Simulation summary

rhombohedral PdAl4Si (R-3m) was studied in r2SCAN, where its resistivity times mean free path along worst axis equals 27.0 ×10⁻¹⁶ Ω m².
Within r2SCAN, hexagonal URhGa (P-62m) is found to have a nearest neighbours (Rh–Ga) of 2.61 Å and a nearest neighbours (U–Rh) of 2.90 Å.
rhombohedral Ca3PuBr8 (R-3m) was studied in r2SCAN+rVV10, where its effective density of valence states at 300 K equals 1.5e+21 per cm³ and its distance to the next valence band of its spin equals 0.00 eV.
hexagonal CaSc2Ga6 (P6/mmm) was studied in r2SCAN, where its absorption of a small sphere in water (400 to 700 nm) equals 13 μm²/μm³ and its absorption of a small sphere in water (700 to 1350 nm) equals 5.2 μm²/μm³.
KPdF6 (R-3m) was studied in r2SCAN, where its electrons per atom (filled shells, K 3p) equals 6.0, its band centre from the Fermi level (filled shells, K 3p) equals -9.49 eV, its electrons per atom (filled shells, Pd 4d) equals 7.3, its band centre from the Fermi level (filled shells, Pd 4d) equals -4.32 eV, its electrons per atom (filled shells, F 2p) equals 5.5 and its band centre from the Fermi level (filled shells, F 2p) equals -2.30 eV.
Within r2SCAN+rVV10, orthorhombic RbI2Br4 (Fddd) is found to have a field gradient Vzz (Rb) of -2.99 ×10²¹ V/m², a field gradient's asymmetry (Rb) of 0.10, a quadrupole coupling size (Rb) of 9.64 MHz, a highest NQR line (Rb) of 4.83 MHz, a field gradient Vzz (I) of 146 ×10²¹ V/m² and a field gradient's asymmetry (I) of 0.44.
rhombohedral CsTlAg2F6 (R3) was studied in r2SCAN, where its electron mass (in the ab plane) equals 0.56 m_e and its electron mass (along c) equals 0.61 m_e.
Within r2SCAN, Pd8GeP2 (C2/m) is found to have a unscreened plasma energy of free electrons of 4.32 eV, a least unscreened plasma energy over polarisations of 3.50 eV, a lowest plasmon of 16.60 eV, a plasmonic quality −ε1/ε2 at 633 nm of 0.10, a sunlight absorbed by an opaque piece of 42 % and a daylight through a 10 nm film of 27 %.
tetragonal NH4TlCl4 (I41/a) was studied in HSE06, where its theoretical band gap equals 3.72 eV.
Within r2SCAN+rVV10 shifted to the HSE06 gap, monoclinic Tl2Pb2US6 (C2/m) is found to have a refractive index at long wavelengths of 2.74, an electronic permittivity of 7.48, a refractive index at 589 nm of 3.04, a birefringence at long wavelengths of 0.206, a birefringence at 589 nm of 0.334 and an onset of direct absorption at 1 per μm of 2.55 eV.
monoclinic AgAuBr2 (C2/m) was studied in r2SCAN, where its r2SCAN gap without the coupling equals 2.13 eV.
Within r2SCAN shifted to the HSE06 gap with spin–orbit coupling, monoclinic NaPb2IO6 (P21/c) is found to have an onset of direct absorption at 1 per μm of 4.26 eV, a theoretical onset above band gap of 0.07 eV, an onset of direct absorption at 10 per μm of 4.49 eV, a direct absorption at 589 nm of 0.00 per μm and an efficiency of an ideal solar cell 0.5 μm thick by direct absorption of 0.0 %.
hexagonal TiRhPt (P63/mmc) was studied in r2SCAN, where its plasma frequency equals 3.59 eV, its rms Fermi velocity equals 3.49 ×10⁵ m/s, its resistivity times mean free path equals 13.8 ×10⁻¹⁶ Ω m², its lowest plasma frequency equals 3.13 eV, its highest plasma frequency equals 4.37 eV and its resistivity times mean free path along best axis equals 8.50 ×10⁻¹⁶ Ω m².
orthorhombic LaAuTeS (Pbcm) was studied in r2SCAN+rVV10, where its volume equals 25.1 Å³ per atom.
Within r2SCAN+rVV10, monoclinic Ba5Ag2N2 (C2/m) is found to have a resistivity times mean free path along worst axis of 104 ×10⁻¹⁶ Ω m².
hexagonal LaY2Al6 (P6/mmm) was studied in r2SCAN, where its unscreened plasma energy of free electrons equals 4.28 eV, its least unscreened plasma energy over polarisations equals 3.60 eV, its lowest plasmon equals 14.01 eV, its sunlight absorbed by an opaque piece equals 44 %, its daylight through a 10 nm film equals 19 % and its width of hyperbolic range equals 0.00 eV.